Computed values

According to r2SCAN, the Zr–H complex (Zr_Hf–H_i) in monoclinic HfO2 (No. 14) (spin magnetic moments of 0 and 1 μB in charge states +1 and 0, respectively) (remark: one charge is never the lowest (negative U); from an extrapolated curve; such barriers missed their lab check, and real ones can be far lower) has a classical barrier for electron capture at charge state +1 (configuration-coordinate diagram) of 0.06 eV and a Marcus-theory energy barrier to electron capture, initial charge +1 of 0.07 eV.